At the r2SCAN+rVV10 level, the etch step (*O)2SiF2 + ClF3(g) → (*O)SiF3 + *OClF2 (ClF3 breaking the Si-O back bond; once the site has reacted with 1 HF) on SiO2 (amorphous, F coverage 4.1 nm⁻²) (at the Si that starts bonded to F at 1.56, F at 1.57, O at 1.60 and O at 1.60 Å, whose 1.60 Å bond breaks, 1.45 nm² cell) (remark: one patch of a glass that a learned potential made; one site of one small amorphous model; the surface is metastable, as it has a lower form; charges from the smooth valence density) shows a net charge of the gas-derived atoms at the transition state from Bader analysis of -0.25 e and a sum of the Bader charges of the atoms from the gas phase (products adsorbed) of -0.44 e.
At the r2SCAN+rVV10 level, the reaction Si2H6(g) → SiH3* + SiH3* (dissociative adsorption; SiH3 goes to the Al atom and SiH3 to the As atom) at two bonded surface atoms (bare Al and bare As) on clean (110) AlAs (1.36 nm² cell) (remark: charges from the smooth valence density) shows a TS Bader charge summed over the atoms from the gas of -0.25 e and a summed Bader charge of the atoms from the gas phase in the adsorbed-product state of -0.16 e.